Calculated properties

At the DFT (r2SCAN) level, hexagonal GaTe in P63/mmc shows a Fröhlich coupling constant α_h of 0.27 and a Fröhlich α for electrons of 0.22.

At the DFT (r2SCAN) level, HgCd7Te8 in F-43m shows a Fröhlich coupling constant α_h of 0.76 and a Fröhlich α for electrons of 0.29.